With r²SCAN, we obtain for the (10-11) face of Ba3CaPdO6 in R-3c (outermost layer Ba, subsurface O, from the bulk band edges) an E_vac − E_CBM of 1.87 eV.